Calculations on Gd4Al4O11 [Pm] with r2SCAN+rVV10 yield a largest local moment of 6.88 Bohr magnetons, a spontaneous magnetization of 0.00 T and an energy by which FM order is favored over the best competing order of -3 meV per magnetic atom.